diniobium pentoxide (Nb2O5) in P21/m, 300 K by r²SCAN+rVV10 → frequency below which phonons contribute 50% of κL in 100 nm grains 100 1/cm, frequency below which phonons contribute 90% of κL in 100 nm grains 355 1/cm